Calculated properties

Crystal, Symmetry, Functional, Result
CsLi2OsCl8, P-1, r²SCAN+rVV10, VB1–VB2 splitting in the spin channel of the VBM 0.01 eV
ordered Cd0.2Zn0.8Te0.8S0.2, Imm2, r²SCAN+rVV10, G-modulus 23.6 GPa; Young's modulus E 61.7 GPa; Poisson coefficient 0.31; D_calc 5.56 g/cm3; bulk modulus B 54.2 GPa; universal anisotropic index 0.78
TlP3O9, Cc, r²SCAN, number of 2p electrons per oxygen atom in filled states 5.0; O 2p-band center vs. VBM (occupied states) -2.81 eV
Zr2PtSi, Amm2, r²SCAN, real dielectric function ε1(633 nm) 0.93; Im(ε) at 633 nm 20
Cs2K4Cu2O5, C2, r²SCAN+U, magnetic moment 0.0 μ_B/atom
LuSeAt, Pmmn, r²SCAN+rVV10, mean atomic volume 35 A^3/atom
LaY3Ru, P-1, r²SCAN, number of 5d electrons per lanthanum atom in filled states 2.4; normalized first moment of the occupied La 5d projected density of states about EF -1.44 eV; number of 4f electrons per lanthanum atom in filled states 0.2; normalized first moment of the occupied La 4f projected density of states about EF -1.61 eV; number of 4d electrons per yttrium atom in filled states 1.9; normalized first moment of the occupied Y 4d projected density of states about EF -1.33 eV
VCr2, Cmcm, r²SCAN, incompressibility 113 GPa
PuRh2Si2, I4/mmm, r²SCAN, unscreened Drude plasma frequency ħω_p 1.84 eV; lowest bulk plasmon energy 17.33 eV; plasmonic FOM (−Re ε/Im ε) at 633 nm 0.18; solar energy absorption of an opaque layer 44 %; luminous transmittance T_lum for a 10 nm thin film 28 %; spectral extent of optical hyperbolicity 0.00 eV
TiV2, P6_3/mmc, r²SCAN + SOC, μ₀M_spin 0.24 T
Mg3Au2Ga2, Cmmm, r²SCAN, avg. Bader vol. (Mg) 6.2 Å³; avg. Bader vol. (Au) 31.1 Å³; avg. Bader vol. (Ga) 22.2 Å³
Sr20Ta8O39, P1, r²SCAN, Ta–O nearest-neighbor distance 1.87 angstrom; Sr–O nearest-neighbor distance 2.38 angstrom